## the gas-phase dissociative ionization e⁻ + InMe3(py) → InMe3 + pyridine⁺ + 2 e⁻, py: pyridine
r²SCAN-D4//ωB97X-D3(BJ) results
remark: not checked against measurements
0 K thermochemical limit for the reaction: 9.57 eV

## gas-phase dissociative electron attachment e⁻ + Sn(vinyl) → Sn + C2H3⁻
CCSD(T)//ωB97X-D3(BJ) results
remark: not checked against measurements; an atom's spin-orbit lowering may be too small
0 K thermochemical limit for the reaction: 1.96 eV

## the gas-phase dissociative ionization e⁻ + GeBr2I2 → GeBrI2 + Br⁺ + 2 e⁻
r²SCAN-D4//ωB97X-D3(BJ) results
remark: not checked against measurements
0 K thermochemical limit for the reaction: 14.70 eV

## gas-phase dissociative electron attachment e⁻ + In(NHMe) → In + NHMe⁻
ωB97M-V//ωB97X-D3(BJ) results
remark: not checked against measurements
0 K thermochemical limit for the reaction: 2.28 eV

## gas-phase dissociative electron attachment e⁻ + In(SiMe3)Cl2 → InCl2⁻ + SiMe3
B2GP-PLYP-D3(BJ)//ωB97X-D3(BJ) results
remark: not checked against measurements
0 K thermochemical limit for the reaction: -0.46 eV

## Al⁺ + SiH3O + 2e⁻ product channel in the electron ionization of gas-phase Al(OSiH3)
PBE0-D3(BJ)//ωB97X-D3(BJ) results
remark: not checked against measurements
0 K thermochemical limit for the reaction: 11.77 eV

## gas-phase dissociative ionization e⁻ + GaH2(OSiMe3) → GaH2 + OSiMe3⁺ (rearranged) + 2 e⁻
ωB97M-V//ωB97X-D3(BJ) results
remark: not checked against measurements
0 K thermochemical limit for the reaction: 10.67 eV

## the gas-phase dissociative ionization e⁻ + SbS → Sb + S⁺ + 2 e⁻
CCSD(T)//ωB97X-D3(BJ) results
remark: not checked against measurements
0 K thermochemical limit for the reaction: 13.72 eV

## electron-impact dissociative attachment of SiHCl2Br gas forming SiHCl2 and Br⁻
CCSD(T)//ωB97X-D3(BJ) results
remark: not checked against measurements
0 K thermochemical limit for the reaction: 0.70 eV

## gas-phase dissociative ionization e⁻ + BH2(SMe) → BH2⁺ + SMe + 2 e⁻
r²SCAN-D4//ωB97X-D3(BJ) results
remark: not checked against measurements
0 K thermochemical limit for the reaction: 13.17 eV

## gas-phase ion-pair formation e⁻ + iPrCpH → iPrCp⁺ (rearranged) + H⁻ + e⁻, parent molecule: 1-isopropylcyclopentadiene
r²SCAN-D4//ωB97X-D3(BJ) results
remark: not checked against measurements
0 K thermochemical limit for the reaction: 9.57 eV

## the gas-phase ion-pair formation e⁻ + GaH3(CO) → GaH2(CO)⁺ + H⁻ + e⁻
r²SCAN-D4//ωB97X-D3(BJ) results
remark: not checked against measurements
0 K thermochemical limit for the reaction: 9.36 eV

## the gas-phase ion-pair formation e⁻ + RuCpMe → RuCp⁺ + CH3⁻ + e⁻
CCSD(T)//ωB97X-D3(BJ) results
remark: not checked against measurements; some of this molecule's thresholds have a large triples correction
0 K thermochemical limit for the reaction: 8.66 eV

## gas-phase dissociative electron attachment e⁻ + ZnMe(CH2tBu) → Zn(CH2tBu)⁻ + CH3
PBE0-D3(BJ)//ωB97X-D3(BJ) results
remark: not checked against measurements
0 K thermochemical limit for the reaction: 2.22 eV

## the gas-phase dissociative electron attachment e⁻ + RuH2F2 → RuHF2⁻ + H
CCSD(T)//ωB97X-D3(BJ) results
remark: not checked against measurements
0 K thermochemical limit for the reaction: 0.42 eV

## gas-phase dissociative electron attachment e⁻ + TaCl3(OiPr) → TaCl3⁻ + OiPr
B2GP-PLYP-D3(BJ)//ωB97X-D3(BJ) results
remark: not checked against measurements; a ground state's spin is unsure
0 K thermochemical limit for the reaction: 3.56 eV

## gas-phase negative ion formation via e⁻ + CoCl2 → CoCl⁻ + Cl
r²SCAN-D4//ωB97X-D3(BJ) results
remark: not checked against measurements
0 K thermochemical limit for the reaction: 2.77 eV

## gas-phase dissociative electron attachment e⁻ + SiF3(acac) → SiF2(acac)⁻ + F, acac: acetylacetonato
ωB97M-V//ωB97X-D3(BJ) results
remark: not checked against measurements
0 K thermochemical limit for the reaction: 4.67 eV

## gas-phase ion-pair formation e⁻ + SiMe3(CH2tBu) → SiMe2(CH2tBu)⁺ + CH3⁻ + e⁻
ωB97M-V//ωB97X-D3(BJ) results
remark: not checked against measurements
0 K thermochemical limit for the reaction: 9.67 eV

## the gas-phase ion-pair formation e⁻ + MoF5(SMe) → MoF5⁻ + SMe⁺ + e⁻
r²SCAN-D4//ωB97X-D3(BJ) results
remark: not checked against measurements
0 K thermochemical limit for the reaction: 7.93 eV

## gas-phase ion-pair formation e⁻ + SiH2=NH → SiH2N⁺ (rearranged) + H⁻ + e⁻, parent molecule: silanimine
CCSD(T)//ωB97X-D3(BJ) results
remark: not checked against measurements
0 K thermochemical limit for the reaction: 11.01 eV

## gas-phase dissociative ionization e⁻ + P(OEt)3 → P(OEt)2⁺ + OEt + 2 e⁻
ωB97M-V//ωB97X-D3(BJ) results
remark: not checked against measurements; a structure keeps a stray imaginary mode
0 K thermochemical limit for the reaction: 10.07 eV

## the gas-phase dissociative electron attachment e⁻ + RhCl(NH2) → Rh(NH2) + Cl⁻
CCSD(T)//ωB97X-D3(BJ) results
remark: not checked against measurements; a ground state's spin is unsure
0 K thermochemical limit for the reaction: -0.04 eV

## gas-phase ion-pair dissociation e⁻ + C2F5Cl → C2F5⁺ + Cl⁻ + e⁻, parent molecule: chloropentafluoroethane
B2GP-PLYP-D3(BJ)//ωB97X-D3(BJ) results
remark: not checked against measurements
0 K thermochemical limit for the reaction: 9.27 eV

## the gas-phase dissociative electron attachment e⁻ + WHCl3 → WHCl2⁻ + Cl
r²SCAN-D4//ωB97X-D3(BJ) results
remark: not checked against measurements
0 K thermochemical limit for the reaction: 2.69 eV

## gas-phase ion-pair formation e⁻ + GeMe3Et → GeMe3⁺ + C2H5⁻ + e⁻
ωB97M-V//ωB97X-D3(BJ) results
remark: not checked against measurements
0 K thermochemical limit for the reaction: 9.75 eV

## gas-phase negative ion formation via e⁻ + RuCl3(NH2) → RuCl2(NH2)⁻ + Cl
B2GP-PLYP-D3(BJ)//ωB97X-D3(BJ) results
remark: not checked against measurements
0 K thermochemical limit for the reaction: 0.35 eV

## the gas-phase dissociative ionization e⁻ + ScHCl2 → ScHCl + Cl⁺ + 2 e⁻
CCSD(T)//ωB97X-D3(BJ) results
remark: not checked against measurements
0 K thermochemical limit for the reaction: 18.25 eV

## gas-phase ion-pair dissociation e⁻ + YO(OH) → Y(OH)⁺ + O⁻ + e⁻
r²SCAN-D4//ωB97X-D3(BJ) results
remark: not checked against measurements
0 K thermochemical limit for the reaction: 10.95 eV

## gas-phase dissociative electron attachment e⁻ + Rh(EtCp)(CO)2 → Rh(CO)2⁻ + EtCp
ωB97M-V//ωB97X-D3(BJ) results
remark: not checked against measurements
0 K thermochemical limit for the reaction: 1.92 eV

## gas-phase dissociative ionization e⁻ + Rh(hfac)(CO)2 → Rh(CO)2 + hfac⁺ (rearranged) + 2 e⁻, hfac: hexafluoroacetylacetonato
r²SCAN-D4//ωB97X-D3(BJ) results
remark: not checked against measurements
0 K thermochemical limit for the reaction: 14.56 eV

## gas-phase dissociative electron attachment e⁻ + APTES → CH3CH2OSi(CH2CH2)(OCH2CH3)2 + CH2NH2⁻, parent molecule: (3-aminopropyl)triethoxysilane
PBE0-D3(BJ)//ωB97X-D3(BJ) results
remark: not checked against measurements
0 K thermochemical limit for the reaction: 3.94 eV